Computed values

CaPtInSn (space group Cmc2_1, #36) (at 2 GPa) was studied in r²SCAN+SOC, where its density of electronic states g(E) within roughly 0.2 eV on either side of the Fermi level equals 0.326 states/eV per atom.